Crystal & Space group & Case & Functional & Remark & Result \\
\hline
Ga$_7$AlTe$_2$Se$_6$ & P3m1 & [1$\bar{1}$00] axis strained by +2%, remaining dimensions unchanged & r2SCAN+D3(BJ) & - & reciprocal of the direction-averaged inverse hole effective mass 0.333 m₀; energy relative to the unstrained structure 2.776 meV atom⁻¹; uniaxial tensile stress (negative in compression) 1.839 GPa \\
GaBN$_2$ & P$\bar{4}$m2 & -1% [110] uniaxial strain & SCAN & doubtful: the result may have an error that comes from the set-up or the analysis & reciprocal of the direction-averaged inverse hole effective mass 0.578 m₀ \\
germanium dioxide (GeO$_2$) & I4$_1$/amd & - & r2SCAN+SOC & doubtful & reciprocal of the direction-averaged inverse hole effective mass 1.967 m₀ \\
B7N3Sb2As2 & P1 & - & PBEsol & - & reciprocal of the direction-averaged inverse hole effective mass 0.796 m₀; median of the optical transition energies 5.206 eV \\
Ga3Al3Sb2PAs3 & Cm & -1.5% uniaxial strain along [100] & SCAN & - & reciprocal of the direction-averaged inverse hole effective mass 0.167 m₀ \\
SiGeO$_4$ & I$\bar{4}$ & +5.4% shear deformation between [100] and [001] & PBEsol & doubtful: two programs disagree under PBEsol & reciprocal of the direction-averaged inverse hole effective mass 3.999 m₀ \\
orthorhombic MgSiN2 & Pna21 & +1.6% uniaxial strain along [001] & mBJ & - & reciprocal of the direction-averaged inverse hole effective mass 1.711 m₀ \\
TiS$_2$Br$_2$ & C2/m & - & r2SCAN+D3(BJ) & - & reciprocal of the direction-averaged inverse hole effective mass 2.649 m₀ \\